Simulation summary

- alpha-quartz SiO2 (space group P3221), Mg on Si's site next to interstitial Li, net spin 1 μB at charge +2 and 2 μB at charge +1, in a metastable form at charge +1: HISS (remark: it has rearranged away from the named sites; the same atoms are lower as another defect; a lower electronic state was found; one vibration describes it poorly; such values missed their lab check) electron–phonon coupling strength (Huang–Rhys factor) in charge state +2, from the geometry of charge state +1 28, ħΩ (charge +2, +2/+1 configuration coordinate) 66 meV, electron–phonon coupling strength (Huang–Rhys factor) in charge state +1, from the geometry of charge state +2 330, ħΩ (charge +1, +2/+1 configuration coordinate) 16 meV, photoluminescence linewidth at 0 K for recombination of a conduction-band electron with the defect in charge state +2 1.11 eV